DFT results

Crystal; System; Functional; Remark; Atoms-in-molecules (AIM) charge on Cs [e]; net magnetic moment (spin) [Bohr magnetons]
interstitial Cs in p-OSG (SiCOH), CH3/Si = 2/3; charge state q = +1, lowest-energy site per supercell, averaged over supercells; DFT (r2SCAN); the glass is a bond-switching model; 0.94; 0.0